* reaction 2 MoOCl4(g) + 3 SiH4(g) → Mo(s) + MoO2Cl2(g) + 3 SiCl2(g) + 6 H2(g): ωB97M(2) with measured sublimation enthalpies (remark: the same calculation in ωB97M-V missed its lab check) enthalpy change of the reaction at 298 K -0.70 eV
* ordered GeSe0.25S0.75 (P-1), Si atom occupying a S lattice site, ordered compound, not a random alloy, Wyckoff site 2i, 3 × Ge at d_avg = 2.44 Å: DD-RSH-CAM (remark: may be too deep; a charge may not be stable) transition level ε(+4/+2) measured from the VBM 0.14 eV, transition level ε(+4/+2) measured down from the CBM 1.43 eV
* Ir (Fm-3m), cleavage through a sheet of As on Ir sites in the (111) plane, 3.91 As per nm² or 1 per 4 primitive cells of the plane, neutral cell, cut between atomic planes 2.22 Å apart: RPBE on rescaled r2SCAN geometries (remark: not checked against measurements) relaxed cleavage energy (sum over both faces) 3.15 J/m2
* m-ZrO2, N atom occupying an O lattice site next to a Cl atom occupying an O lattice site, charge -1, spin 1/2, on the O site with 4 Zr at a mean 2.21 Å and the O site with 3 Zr at a mean 2.09 Å, about C1 symmetry, nucleus: Zr with 7 O at 2.06 to 2.28 Å, 3.11 Å from the atom with the most spin: DD-PBE0 on HSE06 geometries Voronoi spin population of the atom 0.174 electrons
* the gas-phase ligand exchange SnCl2 + SiF4 → SnClF + SiClF3: ωB97M-V//ωB97X-D3(BJ) (remark: not checked against measurements) TS enthalpy at 298 K relative to separated reactants (singlet pathway, step 2 of 2) 55.6 kJ mol⁻¹
* 6-atom W cluster on bare C54-TiSi2(001), adsorbed without reacting with the surface: PBEsol (remark: the same calculation in r2SCAN+rVV10 missed its lab check; rests on an intact structure that is metastable against reacting with the surface; the thin slab distorts; the surface is metastable, as it has a lower form) E(heaped or upright) − E(flat-lying) -0.31 eV
* amorphous oxide with a metal composition of In:Ga:Zn = 3:2:1, O atom (bonded to 2 In and 1 Ga at 1.84 to 2.10 Å), quenched sample no. 4, free of defects: r²SCAN (remark: such values missed their lab check; a learned potential made the glass; the sign means little, as η is near 1) ¹⁷O quadrupolar coupling constant C_Q 4.52 MHz, asymmetry parameter of the nuclear quadrupole interaction 0.91
* loss of H⁺ from [Ti(C6H5O2)(OH)(H2O)4]²⁺ to form [Ti(C6H4O2)(OH)(H2O)4]⁺ in aqueous solution, ligand, in any protonation state: catecholate: PBE0-D3(BJ)/SMD//B3LYP-D4 with no outer waters and a literature proton hydration energy (remark: the same calculation in ωB97M-V/SMD missed its lab check; the method's mean absolute error on like measurements is 4.1 log units) pK_a at 25 °C -2.1